Within a dielectric-dependent hybrid with spin–orbit coupling, the junction between Sr0.5Pb0.5Sn0.5Ti0.5O3 and BaSn0.75Ge0.25O3, pseudomorphic on KNbO3(001) (remark: this method failed a lab check: barrier for electrons) is found to have an E_c(BaSn0.75Ge0.25O3) - E_c(Sr0.5Pb0.5Sn0.5Ti0.5O3) of -1.867 eV.

the junction between AlAs0.9375Sb0.0625 and Al0.75Ga0.25As, pseudomorphic on GaAs(001) was studied in HSE06 with spin–orbit coupling, where its E_c(Al0.75Ga0.25As) - E_c(AlAs0.9375Sb0.0625) equals 0.164 eV, its E_v(AlAs0.9375Sb0.0625) - E_v(Al0.75Ga0.25As) equals 0.019 eV, its theoretical band gap E_g of AlAs0.9375Sb0.0625 equals 1.778 eV and its theoretical band gap E_g of Al0.75Ga0.25As equals 1.961 eV.

the junction between Al0.875Ga0.125As0.875P0.125 and GaAs0.25P0.6875Sb0.0625, pseudomorphic on GaAs(001) was studied in HSE06 with spin–orbit coupling, where its E_c(GaAs0.25P0.6875Sb0.0625) - E_c(Al0.875Ga0.125As0.875P0.125) equals 0.103 eV, its E_v(Al0.875Ga0.125As0.875P0.125) - E_v(GaAs0.25P0.6875Sb0.0625) equals -0.442 eV, its theoretical band gap E_g of Al0.875Ga0.125As0.875P0.125 equals 1.964 eV and its theoretical band gap E_g of GaAs0.25P0.6875Sb0.0625 equals 1.625 eV.

Within HSE06 with spin–orbit coupling, MgS/In0.1875Ga0.8125As on MgS(110) (remark: this method failed a lab check: barrier for electrons) is found to have an E_c(In0.1875Ga0.8125As) - E_c(MgS) of -0.710 eV.

Within HSE06 with spin–orbit coupling, the junction between Zn0.6875Cd0.3125S and germanium, pseudomorphic on GaAs(110) (remark: this method failed a lab check: barrier for electrons) is found to have an E_c(Ge) - E_c(Zn0.6875Cd0.3125S) of 0.146 eV.

the junction between β-Al0.75In0.25GaO3 and β-Al0.5Ga1.5O3, pseudomorphic on β-Al0.75In0.25GaO3(001) was studied in a dielectric-dependent hybrid with spin–orbit coupling, where its E_c(β-Al0.5Ga1.5O3) - E_c(β-Al0.75In0.25GaO3) equals -0.054 eV, its theoretical band gap E_g of β-Al0.75In0.25GaO3 equals 5.496 eV and its theoretical band gap E_g of β-Al0.5Ga1.5O3 equals 5.388 eV.

the junction between lanthanum scandate and Ba0.5Sr0.5TiO3, pseudomorphic on LaScO3(001) was studied in a dielectric-dependent hybrid with spin–orbit coupling (remark: this method failed a lab check: barrier for electrons), where its E_c(Ba0.5Sr0.5TiO3) - E_c(LaScO3) equals -2.590 eV.

Within HSE06 with spin–orbit coupling, InAs0.8125P0.1875/InAs0.6875P0.3125 on GaSb(001) is found to have an E_c(InAs0.6875P0.3125) - E_c(InAs0.8125P0.1875) of 0.054 eV, an E_v(InAs0.8125P0.1875) - E_v(InAs0.6875P0.3125) of 0.025 eV, a theoretical band gap E_g of InAs0.8125P0.1875 of 0.393 eV and a theoretical band gap E_g of InAs0.6875P0.3125 of 0.472 eV.

the junction between InAs0.9375P0.0625 and InAs0.8125P0.1875, pseudomorphic on InAs0.9375P0.0625(001) was studied in HSE06 with spin–orbit coupling, where its E_c(InAs0.8125P0.1875) - E_c(InAs0.9375P0.0625) equals 0.056 eV, its E_v(InAs0.9375P0.0625) - E_v(InAs0.8125P0.1875) equals 0.034 eV, its theoretical band gap E_g of InAs0.9375P0.0625 equals 0.357 eV and its theoretical band gap E_g of InAs0.8125P0.1875 equals 0.448 eV.

the junction between InAs0.8125P0.1875 and In0.75Al0.25As, pseudomorphic on GaSb(001) was studied in HSE06 with spin–orbit coupling, where its E_c(In0.75Al0.25As) - E_c(InAs0.8125P0.1875) equals 0.224 eV, its E_v(InAs0.8125P0.1875) - E_v(In0.75Al0.25As) equals 0.013 eV, its theoretical band gap E_g of InAs0.8125P0.1875 equals 0.393 eV and its theoretical band gap E_g of In0.75Al0.25As equals 0.631 eV.

Within a dielectric-dependent hybrid with spin–orbit coupling, the junction between PbZr0.25Ge0.75O3 and lead titanate, pseudomorphic on PbTiO3(001) (remark: this method failed a lab check: barrier for electrons) is found to have an E_c(PbTiO3) - E_c(PbZr0.25Ge0.75O3) of -0.405 eV.

Within HSE06 with spin–orbit coupling, the junction between Cd0.75Mg0.25S0.25Se0.75 and Hg0.125Zn0.875Te, pseudomorphic on CdS0.125Se0.875(001) is found to have an E_c(Hg0.125Zn0.875Te) - E_c(Cd0.75Mg0.25S0.25Se0.75) of 0.841 eV, an E_v(Cd0.75Mg0.25S0.25Se0.75) - E_v(Hg0.125Zn0.875Te) of -1.161 eV, a theoretical band gap E_g of Cd0.75Mg0.25S0.25Se0.75 of 1.916 eV and a theoretical band gap E_g of Hg0.125Zn0.875Te of 1.596 eV.

Within HSE06 with spin–orbit coupling, the junction between Al0.875Ga0.125P and In0.5625Ga0.4375P, pseudomorphic on GaAs(001) is found to have an E_c(In0.5625Ga0.4375P) - E_c(Al0.875Ga0.125P) of 0.341 eV, an E_v(Al0.875Ga0.125P) - E_v(In0.5625Ga0.4375P) of -0.366 eV, a theoretical band gap E_g of Al0.875Ga0.125P of 1.860 eV and a theoretical band gap E_g of In0.5625Ga0.4375P of 1.835 eV.

Within a dielectric-dependent hybrid with spin–orbit coupling, the junction between Ba0.5Sr0.5Hf0.75Ti0.25O3 and potassium niobate, pseudomorphic on Ba0.5Sr0.5Hf0.75Ti0.25O3(001) (remark: this method failed a lab check: barrier for electrons) is found to have an E_c(KNbO3) - E_c(Ba0.5Sr0.5Hf0.75Ti0.25O3) of -1.347 eV.

Within HSE06 with spin–orbit coupling, the junction between indium antimonide and In0.75Ga0.25Sb, pseudomorphic on InSb(001) (remark: a layer has next to no gap) is found to have an E_c(In0.75Ga0.25Sb) - E_c(InSb) of -0.099 eV, an E_v(InSb) - E_v(In0.75Ga0.25Sb) of -0.064 eV, a theoretical band gap E_g of InSb of 0.077 eV and a theoretical band gap E_g of In0.75Ga0.25Sb of -0.086 eV.

the junction between In0.875Al0.125As and MgS0.5Te0.5, pseudomorphic on MgS0.5Te0.5(110) was studied in HSE06 with spin–orbit coupling (remark: this method failed a lab check: barrier for electrons), where its E_c(MgS0.5Te0.5) - E_c(In0.875Al0.125As) equals 1.374 eV.

Within HSE06 with spin–orbit coupling, the junction between magnesium sulfide and ZnSe0.8125Te0.1875, pseudomorphic on GaAs(001) is found to have an E_c(ZnSe0.8125Te0.1875) - E_c(MgS) of -0.484 eV, an E_v(MgS) - E_v(ZnSe0.8125Te0.1875) of -2.044 eV, a theoretical band gap E_g of MgS of 4.534 eV and a theoretical band gap E_g of ZnSe0.8125Te0.1875 of 2.006 eV.

the junction between InAs0.8125Sb0.1875 and InP0.8125Sb0.1875, pseudomorphic on InAs(001) was studied in HSE06 with spin–orbit coupling, where its E_c(InP0.8125Sb0.1875) - E_c(InAs0.8125Sb0.1875) equals 0.338 eV, its E_v(InAs0.8125Sb0.1875) - E_v(InP0.8125Sb0.1875) equals 0.245 eV, its theoretical band gap E_g of InAs0.8125Sb0.1875 equals 0.112 eV and its theoretical band gap E_g of InP0.8125Sb0.1875 equals 0.696 eV.

the junction between Al0.25Ga0.75Sb and Cd0.375Mg0.625S0.0625Se0.6875Te0.25, pseudomorphic on GaSb(110) was studied in HSE06 with spin–orbit coupling (remark: this method failed a lab check: barrier for electrons), where its E_c(Cd0.375Mg0.625S0.0625Se0.6875Te0.25) - E_c(Al0.25Ga0.75Sb) equals -0.330 eV.

the junction between In0.25Al0.125Ga0.625N and Al0.625Ga0.375N, pseudomorphic on GaN(0001) was studied in HSE06 with spin–orbit coupling, where its E_c(Al0.625Ga0.375N) - E_c(In0.25Al0.125Ga0.625N) equals 1.257 eV, its theoretical band gap E_g of In0.25Al0.125Ga0.625N equals 2.449 eV and its theoretical band gap E_g of Al0.625Ga0.375N equals 4.310 eV.

the junction between In0.0625Ga0.9375As and In0.8125Al0.1875As0.0625P0.9375, pseudomorphic on In0.0625Ga0.9375As(001) was studied in HSE06 with spin–orbit coupling, where its E_c(In0.8125Al0.1875As0.0625P0.9375) - E_c(In0.0625Ga0.9375As) equals 0.187 eV, its E_v(In0.0625Ga0.9375As) - E_v(In0.8125Al0.1875As0.0625P0.9375) equals 0.435 eV, its theoretical band gap E_g of In0.0625Ga0.9375As equals 1.169 eV and its theoretical band gap E_g of In0.8125Al0.1875As0.0625P0.9375 equals 1.791 eV.

GaN/In0.125Al0.125Ga0.75N on GaN(0001) was studied in HSE06 with spin–orbit coupling, where its E_c(In0.125Al0.125Ga0.75N) - E_c(GaN) equals -0.200 eV, its theoretical band gap E_g of GaN equals 3.223 eV and its theoretical band gap E_g of In0.125Al0.125Ga0.75N equals 2.932 eV.

the junction between bismuth scandate and strontium titanate, pseudomorphic on NdScO3(001) was studied in a dielectric-dependent hybrid with spin–orbit coupling (remark: this method failed a lab check: barrier for electrons), where its E_c(SrTiO3) - E_c(BiScO3) equals -0.634 eV.

AlAs0.3125Sb0.6875/In0.5625Ga0.4375As0.75Sb0.25 on In0.5625Al0.4375As(001) was studied in HSE06 with spin–orbit coupling, where its E_c(In0.5625Ga0.4375As0.75Sb0.25) - E_c(AlAs0.3125Sb0.6875) equals -0.827 eV, its E_v(AlAs0.3125Sb0.6875) - E_v(In0.5625Ga0.4375As0.75Sb0.25) equals -0.157 eV, its theoretical band gap E_g of AlAs0.3125Sb0.6875 equals 1.352 eV and its theoretical band gap E_g of In0.5625Ga0.4375As0.75Sb0.25 equals 0.368 eV.

Sr0.5Pb0.5SnO3/KNbO3 on KNbO3(001) was studied in a dielectric-dependent hybrid with spin–orbit coupling (remark: this method failed a lab check: barrier for electrons), where its E_c(KNbO3) - E_c(Sr0.5Pb0.5SnO3) equals -0.999 eV.

the junction between In0.375Ga0.625As and In0.1875Al0.4375Ga0.375As, pseudomorphic on In0.375Ga0.625As(001) was studied in HSE06 with spin–orbit coupling, where its E_c(In0.1875Al0.4375Ga0.375As) - E_c(In0.375Ga0.625As) equals 0.516 eV, its E_v(In0.375Ga0.625As) - E_v(In0.1875Al0.4375Ga0.375As) equals 0.205 eV, its theoretical band gap E_g of In0.375Ga0.625As equals 0.743 eV and its theoretical band gap E_g of In0.1875Al0.4375Ga0.375As equals 1.463 eV.

Within HSE06 with spin–orbit coupling, the junction between Al0.9375Ga0.0625Sb and gallium antimonide, pseudomorphic on Al0.9375Ga0.0625Sb(001) is found to have an E_c(GaSb) - E_c(Al0.9375Ga0.0625Sb) of -0.546 eV, an E_v(Al0.9375Ga0.0625Sb) - E_v(GaSb) of -0.481 eV, a theoretical band gap E_g of Al0.9375Ga0.0625Sb of 1.503 eV and a theoretical band gap E_g of GaSb of 0.477 eV.

Within HSE06 with spin–orbit coupling, In0.0625Al0.3125Ga0.625N/Al0.125Ga0.875N on GaN(0001) is found to have an E_c(Al0.125Ga0.875N) - E_c(In0.0625Al0.3125Ga0.625N) of -0.037 eV, a theoretical band gap E_g of In0.0625Al0.3125Ga0.625N of 3.471 eV and a theoretical band gap E_g of Al0.125Ga0.875N of 3.466 eV.

Within a dielectric-dependent hybrid with spin–orbit coupling, the junction between Ba0.5Pb0.5SnO3 and strontium stannate, pseudomorphic on SrSnO3(001) (remark: this method failed a lab check: barrier for electrons) is found to have an E_c(SrSnO3) - E_c(Ba0.5Pb0.5SnO3) of 0.547 eV.

the junction between lanthanum scandate and lanthanum lutetium oxide, pseudomorphic on BaSnO3(001) was studied in a dielectric-dependent hybrid with spin–orbit coupling (remark: this method failed a lab check: barrier for electrons), where its E_c(LaLuO3) - E_c(LaScO3) equals 0.837 eV.

Within HSE06 with spin–orbit coupling, InP/In0.75Al0.25As on InP0.9375Sb0.0625(001) is found to have an E_c(In0.75Al0.25As) - E_c(InP) of -0.127 eV, an E_v(InP) - E_v(In0.75Al0.25As) of -0.321 eV, a theoretical band gap E_g of InP of 1.316 eV and a theoretical band gap E_g of In0.75Al0.25As of 0.867 eV.

Within HSE06 with spin–orbit coupling, the junction between Al0.1875Ga0.8125N and Al0.375Ga0.625N, pseudomorphic on Al0.25Ga0.75N(0001) is found to have an E_c(Al0.375Ga0.625N) - E_c(Al0.1875Ga0.8125N) of 0.224 eV, a theoretical band gap E_g of Al0.1875Ga0.8125N of 3.612 eV and a theoretical band gap E_g of Al0.375Ga0.625N of 3.985 eV.